DFT results

At the HSE level, the (110) surface of MgTaIrZn (F-43m) (13.3 Å film) shows a calculated electronic band gap of 0.00 eV.
At the vdW-DF-C09 level, Ti2In2AgAl3 (Pmmm) (remark: doubtful: it includes the strain energy of another functional's geometry) shows an energy relative to the composition-weighted average of Ti2Ag3Al3 and Ti2In3Al3 in their Pmmm forms of -78.12 meV atom⁻¹.
According to r2SCAN+D4, the (0001) surface of Au4Zn (R-3m) (11.4 Å film) (remark: doubtful) has a work function φ of 5.14 eV.
At the GGA-PBEsol level, a (110) surface slab of TiRh8 (~11 Å slab cut parallel to {100} of the cubic parent structure, with Pt occupying the outermost Rh sites) shows a mean nearest-neighbour distance of 2.640 Å, an out-of-plane distance between the outermost atoms of 9.463 Å and a distance from a substituted site to the nearest host atom in the film of 2.654 Å.
According to r2SCAN+SOC, a lutetium-on-lanthanum substitution (LuLa) (6-fold site) in La3Pt9AlB2 (P-3m1) (1 in every 6 substituted) has a N(E) within ~0.4 eV of E_F of 0.294 states/eV per atom.
According to HSE, a bromine-on-oxygen substitution (BrO) in rocksalt SrO (Fm-3m) (1 in every 16 substituted) (remark: doubtful) has a total spin moment m_s of the cell of 0.000 μ_B and a highest spin magnetic moment among all atomic sites of 0.000 μ_B.
According to r²SCAN, a (100)-oriented surface of Ti4Mo (I4/m) (7.2 Å thick layer) has a N(E) within ~0.2 eV of E_F of 1.371 states/eV per atom.
According to PBEsol+DMFT, a neutral magnesium monovacancy (VMg) (site 2 of 2) in Mg7TiH16 (Fm-3m) (cell size N_atoms = 24) has a largest screened d-shell local moment in the paramagnetic phase of 0.911 μ_B and a largest instantaneous d-electron local moment of 1.633 μ_B.
At the optB88-vdW level, ScTi2Ni3 (P4/mmm) shows a N(E) within ~0.4 eV of E_F of 1.094 states/eV per atom.
According to r²SCAN, a (110) surface slab of W2IrRh (with a thickness of about 8 Å) has a N(E) within ~0.2 eV of E_F of 0.944 states/eV per atom.
According to HISS, a (001)-oriented surface of MgSnSi2O6 (C2/c) (10.3 Å thick layer) has a calculated minimum direct band gap of 4.338 eV.
At the MS1 level, a gold-on-copper substitution (AuCu) in Cu2SnTe3 (Cm) (1 in every 10 substituted) (remark: doubtful: it includes the strain energy of another functional's geometry) shows a ΔE_sub of 0.04 eV.
At the r2SCAN+D3(BJ) level, a sheet of 1T-NbTe2 (P-3m1) (2 layers) shows a N(E) within ~0.2 eV of E_F of 0.599 states/eV per atom.
At the GAM level, a neutral germanium monovacancy (VGe) (site 1 of 7) in Ge7Si2C3 (Cm) (relative to the pure elements, supercell of 36 atoms) (remark: doubtful: it includes the strain energy of another functional's geometry) shows a formation energy of 0.18 eV.
According to r²SCAN, a (110)-oriented surface of Ta3VW4 (P4/mmm) (9.0 Å thick layer) has a surface energy γ of 3.04 J m-2.
According to GAM, a (11-20)-oriented surface of TiTaAlN (P-6m2) (7.5 Å thick layer) (remark: doubtful: it includes the strain energy of another functional's geometry) has a surface energy γ of 2.71 J m-2.
At the r²SCAN level, Au3NbTe4 (P-43m) shows a unit cell dimension a of 6.280 Å.
According to r²SCAN, V6Ni3Pt (Amm2) has a density ρ of 8.993 g/cm^3, a mean nearest-neighbour distance of 2.543 Å, a unit cell dimension a of 3.599 Å, a b-axis lattice constant of 3.592 Å, a c-axis lattice parameter of 19.33 Å and an average distance d_avg from Ni to the 12 nearest atoms of 2.580 Å.
At the mBEEF level, a zinc-on-gallium substitution (ZnGa) in In3GaP2Sb2 (P1) (1 in every 4 substituted) (remark: doubtful: it includes the strain energy of another functional's geometry) shows a ΔE_sub of 0.34 eV.
At the HSE level, the (110) surface of rock-salt ZrN (Fm-3m) (9.7 Å film) (remark: doubtful: it includes the strain energy of another functional's geometry) shows a surface energy γ of 2.75 J m-2.
At the HSE level, Ba2N6BrCl (Pm) shows a median of the optical transition energies of 9.224 eV and an energy relative to the composition-weighted average of BaN3Cl and BaN3Br in their P21/m forms of 3.839 meV atom⁻¹.
According to EAM (force field), a (010)-oriented surface of TaW2Mo (Imm2) (4.5 Å thick layer) has a surface energy γ of 2.31 J m-2.
According to LDA, K2PbSn2Se4 (C2/m) has an electron effective mass of 0.27 m_e.
According to LDA, Rh3CoAl4 (P4/mmm) has a N(E) within ~0.4 eV of E_F of 0.346 states/eV per atom and a highest spin magnetic moment among all atomic sites of 0.002 μ_B.